Calculated properties

MACE-MPA-0 (machine-learned potential) predicts that HgBeGe2P4 in I-4, tetragonal has a bulk modulus of 73 GPa.
r2SCAN predicts that Y6In2GaP3 in C2/m has a bulk modulus of 66 GPa.
SevenNet-l3i5 (machine-learned potential) predicts that Fe8CoNi3 in C2/m has a bulk modulus of 156 GPa.
PET-OMat-S (machine-learned potential) gives Sn3Si5 in P-43m, cubic a bulk modulus of 61 GPa.
PET-MAD-S 1.6 (machine-learned potential) predicts that Au6Rb2Se3S in Cm, monoclinic has a bulk modulus of 15 GPa.
PBEsol predicts that MnPtRhTa in I-4m2, tetragonal has a bulk modulus of 236 GPa.
PBEsol predicts that Ga2InAg3Pd3Pt3 in Cmm2, orthorhombic has a bulk modulus of 168 GPa.
rVV10 gives Ba3Bi2Se6 in R-3m a bulk modulus of 40 GPa.
SevenNet-l3i5 (machine-learned potential) gives SnAuBaGe2 in I4mm, tetragonal a bulk modulus of 55 GPa.
HSE06 predicts that Al7CdLa2 in P4mm, tetragonal has a bulk modulus of 71 GPa.
WC gives CuLi3 in Fm-3m, cubic a bulk modulus of 28 GPa.
SevenNet-l3i5 (machine-learned potential) gives Pd6Mg4SbAs in C2/m, monoclinic a bulk modulus of 87 GPa.
HISS gives CuSr2 in Pnnm, orthorhombic a bulk modulus of 17 GPa.
HSE06 predicts that LiSePS in Pm, monoclinic has a bulk modulus of 31 GPa.
HSE06 predicts that ZnPt4 in I4/m, tetragonal has a bulk modulus of 232 GPa.
PET-MAD-S 1.6 (machine-learned potential) gives Al6VHf in P4/mmm, tetragonal a bulk modulus of 118 GPa.
rVV10 gives CaSnCl4 in C2/m a bulk modulus of 20 GPa.
PBEsol predicts that ZnAuHf in P-6m2, hexagonal has a bulk modulus of 144 GPa.
EAM (force field) gives W5Ti3 in Im-3m, cubic a bulk modulus of 231 GPa.
PBEsol predicts that WV4Mn in F-43m, cubic has a bulk modulus of 201 GPa.
rVV10 predicts that MoW3Se4Te4 in Pmm2, orthorhombic has a bulk modulus of 44 GPa.
SevenNet-0 (machine-learned potential) predicts that KHCl2 in I4/mcm, tetragonal has a bulk modulus of 13 GPa.
LDA predicts that Sn5S2Te3 in Cm, monoclinic has a bulk modulus of 43 GPa.
SevenNet-0 (machine-learned potential) gives GaLiSe2 in I-42d, tetragonal a bulk modulus of 32 GPa.